Within transition-state theory on optB88-vdW//r2SCAN+rVV10, the reaction SiMe2(nBu)(NMe2) → C8H20NSi* + H* (by C-H scission; SiMe2(nBu)(NMe2) = butyl(dimethylamino)dimethylsilane) on clean (110) surface of molybdenum (1.12 nm² supercell, gas pressure 10 Pa) (remark: r2SCAN+rVV10 missed its lab check on sticking probabilities; crowded by its periodic images) is found to have an Ea(from adsorbed state, 250 °C) in the Arrhenius rate law of 0.38 eV, a log10 of the rate constant from the adsorbed state in s⁻¹ at 250 °C of 8.9, a log10 of the backward rate constant (s⁻¹) at 250 °C of 1.0 and a log10 of the reactive sticking probability at 250 °C of 0.0. Within r2SCAN+rVV10, a lone K ad-atom on Cu(100) is found to have a shortest distance to an Cu atom at the transition state of the lowest-barrier hop of 2.98 Å, a vertical distance above the clean surface's outermost atom at the saddle of the minimum-barrier hop of 2.75 Å, a Bader charge at the transition state of the lowest-barrier hop of 0.84 e and an absolute Hirshfeld spin moment of the adatom at the saddle point of the easiest hop of 0.00 μB. Within optB88-vdW//rev-vdW-DF2, the reaction Co(CO)2(NO)* → Co(CO)2* + NO* on Co/Si-terminated CoSi2(110) (remark: the same calculation in rev-vdW-DF2 missed its lab check) is found to have a forward activation barrier from the adsorbed reactant of 0.41 eV. An O atom (bonded to 1 Ga and 2 Zn; 3.14 Å from the defect) at interstitial H (charge +1; as a hydroxyl; nearest metals Zn at 2.5 Å, Zn at 2.5 Å, In at 2.6 Å, Zn at 2.7 Å and Ga at 3.1 Å) in a-InGaZnO4 was studied in r2SCAN meta-GGA (remark: not checked against measurements; a learned potential made the glass; includes a lasting rearrangement of the glass; without the cell's charged background, about 0.2 eV higher per unit of positive charge; with the core hole its sign may differ), where its initial-state O 1s core-level binding energy shift relative to the O average in the defect-free film equals -0.06 eV and its O 1s BE shift (initial state only, same atom, defective minus pristine) equals -0.20 eV. Within PBEsol (partly with r2SCAN force constants) + T-matrix and Boltzmann transport, the point defect As_In in hexagonal InN (+2 charge state, 1 × 10²⁰ defects per cm³, excluding phonon scattering by free carriers) (remark: the same calculation in r2SCAN missed its lab check on dopants that give free carriers; the defect's scattering is probably a little low; the host's gap nearly or wholly closes in this functional) is found to have an average phonon-defect scattering rate at 0.5 THz due to force-constant changes only of 0.0092 ns⁻¹, an average phonon-defect scattering rate at 1 THz due to force-constant changes only of 0.16 ns⁻¹, an average phonon-defect scattering rate at 1.5 THz due to force-constant changes only of 0.96 ns⁻¹, an average phonon-defect scattering rate at 2 THz due to force-constant changes only of 4.3 ns⁻¹, an average phonon-defect scattering rate at 3 THz due to force-constant changes only of 37 ns⁻¹ and an average phonon-defect scattering rate at 4 THz due to force-constant changes only of 46 ns⁻¹. The recoil ejection of Br from the surface of Si(100)-(2×1):H surface (one H per dimer atom) after substitution of Br for H at 0.8 sites/nm² (primary knock-on atom Br in the topmost position, 1 Br–Si bond to the slab, directed along the normal toward vacuum, 1.18 nm² cell, 0 K) was studied in PBEsol on r2SCAN geometries (remark: the same calculation in r2SCAN missed its lab check on differences between elements' cohesive energies), where its unrelaxed removal energy of neutral Br (all atoms fixed) equals 3.86 eV. An O atom (bonded to 3 Ga; 3.87 Å from the defect) at interstitial H (charge -1; as H on metal; nearest metals Ga at 1.6 Å, Ga at 1.7 Å, Ga at 2.9 Å, Ga at 3.1 Å and Ga at 3.2 Å) in amorphous In-Ga-Zn-O (In:Ga:Zn = 1:4:1) was studied in HSE06 on r2SCAN geometries (remark: such values missed their lab check; a learned potential made the glass; usually not the lowest form at this charge), where its ¹⁷O NMR quadrupolar coupling parameter C_Q equals 4.69 MHz. Within HSE06 hybrid DFT, F_O point defect in a-ZrO2 sandwiched by Pt(111) contacts (2.4 Å from the outermost electrode layer at interface 1, site with 1 Pt + 3 Zr nearest neighbours, areal density 9.9×10¹³ cm⁻²) (remark: one site in one model; includes a wider rearrangement of the stack; run without spin; not checked against measurements) is found to have an E_f at the electrode's EF (F2 and O2 molecule references) of -1.06 eV. Within DD-PBE0 on HSE06 geometries, O on C's site next to a vacancy of C in 3C-SiC (F-43m) (3C polytype, charge +1, spin 1/2, about Cs symmetry, nucleus: O with 3 Si at 1.84 to 1.85 Å, part of the defect, 3.72 Å from the atom with the most spin) is found to have a Fermi contact hyperfine coupling a_iso of ¹⁷O of 3.93 MHz, an anisotropic part b of the ¹⁷O hyperfine interaction (A∥ = a_iso + 2b) of 0.19 MHz, a ¹⁷O CQ of 6.45 MHz and an atomic spin population (Voronoi partitioning) of -0.004 electrons. a polar-face SiO2/4H-SiC structure with one Si atom near the interface replaced by C (depth 3.2 Å in 4H-SiC from interface 1, Si-face (0001) 4H-SiC/SiO2, 4-fold C-coordinated site) was studied in HISS (remark: one site in one model; one charge is only metastable; the same calculation in HSE06 missed its lab check), where its +1/0 trap level above the valence band edge of 4H-SiC equals -0.03 eV and its 0/-1 trap level above the valence band edge of 4H-SiC equals 3.76 eV. The point defect Ca_Si in beta-Si3N4 was studied in r2SCAN meta-GGA (remark: the spin is unsure), where its unpaired electron count at charge 0 equals 2, its unpaired electron count at charge -1 equals 1, its unpaired electron count at charge -2 equals 0.0, its m_loc(Ca), q = 0, PAW-sphere projection equals -0.01 μB and its m_loc(Ca), q = -1, PAW-sphere projection equals 0.00 μB. the reaction CCHCHO* + O* → CCHCO* + OH* on Ir(111) was studied in harmonic transition-state theory on RPBE//rev-vdW-DF2, where its log10 of the site-normalized forward rate constant in s⁻¹ at unit coverages, 200 °C equals -2.5, its log10 of the site-normalized forward rate constant in s⁻¹ at unit coverages, 300 °C equals 0.5, its log10 of the site-normalized forward rate constant in s⁻¹ at unit coverages, 400 °C equals 2.5 and its base-10 logarithm of the per-site reverse rate constant in s⁻¹ at 300 °C and unit coverages equals 0.0. Tungsten-vacancy-assisted migration of tungsten-site zinc in cubic W (Im-3m, no. 229) (path: the lowest for long-range travel) was studied in GGA-PBEsol (remark: this method missed its lab check), where its lowest principal component of the activation elastic dipole tensor, transition state minus the orientation average of the ground state (positive if the crystal expands) equals -3.5 eV, its ΔP2 (ΔP1 ≤ ΔP2 ≤ ΔP3), principal values of the saddle-point elastic dipole minus the orientation-averaged ground-state dipole, positive = expansive equals 3.7 eV and its largest principal value of the saddle-point elastic dipole tensor relative to the orientationally averaged ground-state dipole tensor (positive for lattice expansion) equals 5.0 eV. Within r2SCAN+rVV10, the reaction H2O(g) → O(surface) + H2(g) on O/Pt(111) with 30.0 O atoms nm⁻² adsorbed on the originally clean surface (0.80 nm² surface cell) (remark: this method missed its lab check; a rebuilt layer, which a real surface needn't reach; r2SCAN+rVV10's magnetism here may be an artefact) is found to have a mean differential reaction energy over the range from zero to this coverage of 1.60 eV. Within DD-PBE0 on HSE06 geometries, the (v_O + v_Ti) complex in antiferrodistortive SrTiO3 (charge -1, spin 1/2, on the O site with 4 Sr and 2 Ti at a mean 2.49 Å, about C1 symmetry, nucleus: O with 2 Ti at 1.88 to 2.08 Å and 2 Sr at 2.74 to 2.75 Å, 2.32 Å from the atom with the most spin) (remark: this charge is never the stable one; some of the distortion may be the host's own) is found to have a Fermi contact hyperfine coupling a_iso of ¹⁷O of -41.3 MHz, an anisotropic part b of the ¹⁷O hyperfine interaction (A∥ = a_iso + 2b) of -42.1 MHz, a ¹⁷O CQ of -3.47 MHz and an atomic spin population (Voronoi partitioning) of 0.259 electrons. The reaction C3H9OSi* + H* → C3H10OSi at a full inhibitor layer of (dimethylamino)trimethylsilane (bound by SiMe3(NMe2) + H* → SiC3H9* + C2H7N; 3.0 per nm²) on hydroxylated m-ZrO2(-111) with 4.5 × 10¹⁴ bridging OH/cm² (1.33 nm² supercell) was studied in transition-state theory on rev-vdW-DF2//r2SCAN+rVV10 (remark: r2SCAN+rVV10 missed its lab check on layers' densities and losses), where its forward Arrhenius activation energy at 250 °C equals 0.38 eV, its lg(k_forward/s⁻¹) at 250 °C equals 8.5, its Arrhenius activation energy for product desorption into the gas phase at 250 °C equals 1.18 eV and its log10(k_des/s⁻¹) of the gaseous product at 250 °C equals 7.8. Within DFT-LDA, Hf0.5Zr0.5O2, o-phase, Pbca, antipolar (0% biaxial strain relative to the polar phase's (111) plane, lowest-energy orientation for this phase, one Hf16Zr16O64 SQS cell) (remark: not checked against measurements) is found to have an energy difference from the polar Pca2_1 film, E − E_film(Pca2_1) of -15.3 meV per formula unit. Within r2SCAN-D4//ωB97X-D3(BJ), Cl⁻ formation from gaseous GeCl(OH)3 by electron-induced ion-pair dissociation, leaving Ge(OH)3⁺ (remark: not checked against measurements) is found to have a 0 K thermochemical limit for the reaction of 8.25 eV. The reaction Ru(C5H5)* + H2 → RuH(C5H5)* + H* (with that H on an atom that held the fragment) on methylated amorphous SiO2 (a model of SiOCH), with 2.8 Si-CH3 and 1.4 OH per nm², carrying the product of O-H* + RuCp2 → O-Ru(C5H5)* + CpH (1.45 nm² supercell) was studied in r2SCAN+rVV10 (remark: one patch of a glass that a learned potential made; the slab may have a lower form), where its Bader charge of the reacting O atom at the transition state equals -1.46 e and its Bader charge of the reacting Ru atom at the transition state equals 0.70 e. A surface Ru atom (bonded to H, 6 Al and 4 Ru, and to C of the adsorbate; level with the adsorbate-free surface's top heavy atom) beside reacted SiMe3(NHSiMe3) (split into C5H16NSi2 (on Ru) and CH3 (on Ru)) on bare RuAl(110) (coverage 1.00 per nm²) was studied in PBEsol ΔSCF on r2SCAN+rVV10 geometries (remark: its lab check passed, but had no case like this; other products may be lower), where its Ru 3d5/2 BE shift from the substrate signal equals 0.13 eV. A Ga atom (neighbours O at 1.88, 1.88, 1.92, 2.07 and 2.21 Å; nearest metal In at 3.17 Å; 2.52 Å from the defect) at interstitial H (charge 0; as H on metal; nearest metals Zn at 1.7 Å, Ga at 2.5 Å, Ga at 2.8 Å, Ga at 2.9 Å and In at 2.9 Å) in amorphous In-Ga-Zn oxide (In:Ga:Zn = 1:2:1) was studied in HSE06 on r2SCAN geometries (remark: a learned potential made the glass; this form is never the stable one in HSE06), where its s-channel spin population in the atom's projector augmented-wave sphere equals -0.002 electrons, its p-electron spin moment of the atom within its PAW sphere equals -0.002 electrons and its d contribution to the atomic spin moment inside the PAW sphere equals 0.000 electrons. HfO2, o-phase, Pbca, antipolar (+3% biaxial strain relative to the polar phase's (001) plane, lowest-energy orientation for this phase) was studied in r2SCAN+rVV10, where its cell volume normalised by the number of cation sites equals 33.94 Å3 and its mean of the two in-plane normal stresses (positive in tension) equals 12.0 GPa. Within harmonic transition-state theory on RPBE//rev-vdW-DF2, CH3C(CH)O* + O* → CH3C(C)O* + OH* on Ru(10-15) is found to have a log10 of the site-normalized forward rate constant in s⁻¹ at unit coverages, 200 °C of 1.4, a log10 of the site-normalized forward rate constant in s⁻¹ at unit coverages, 300 °C of 3.5, a log10 of the site-normalized forward rate constant in s⁻¹ at unit coverages, 400 °C of 5.0 and a base-10 logarithm of the per-site reverse rate constant in s⁻¹ at 300 °C and unit coverages of -0.5. Within r2SCAN + one-dimensional multiphonon theory with HSE06 coupling, the point defect P_O in sapphire (Al2O3) (N↑ − N↓ equivalent to 1 μB at q = 0 and 0 μB at q = -1) (remark: other routes probably dominate; such values missed their lab check badly, and real capture can be far faster) is found to have a hole trapping cross-section at 300 K, direct multiphonon mechanism, trap charge -1 before capture of 5.4e-24 cm².